Calculated properties

Task: estimate the r²SCAN+D3(BJ) result for ordered In0.875Ga0.125Te0.375Se0.625 (P3m1) (under biaxial strain of +3% in the (0001) plane, other dimensions fixed).
Answer: E_strained − E_unstrained 13.71 meV/atom and direction-averaged in-plane stress σip (positive for tension) 2.240 GPa

Q: What does rVV10 give for C5 Fe1 O5 (C2/c) (-2.4% isotropic strain within the (100) plane)?
A: The E_strained − E_unstrained is 1.334 meV/atom and the direction-averaged in-plane stress σip (positive for tension) is -0.627 GPa.